DFT results

With PBEsol+DMFT, we obtain for orthorhombic MnCo4Al2In [#47] a largest lasting moment of a d shell in the paramagnet of 3.357 μB and a largest instantaneous moment of a d shell of 3.557 μB.
With r2SCAN+rVV10, we obtain for rhombohedral Pd2Se3 [#166] (at 1 GPa) a density of states within about 0.2 eV of the Fermi level of 0.516 states/eV per atom.
Calculations on rhombohedral potassium hexafluorophosphate [#148] (under +5.4% shear between [0001] and [11-20]) with GGA-PBEsol yield a mean electron mass of 0.62 m_e.
With r2SCAN+rVV10, we obtain for VRuGa [P63/mmc] a density of states within about 0.2 eV of the Fermi level of 0.652 states/eV per atom.